Ca2MnF6 (P-3m1) was studied in r2SCAN+U, where its mean atomic volume equals 12.8 Å3/atom.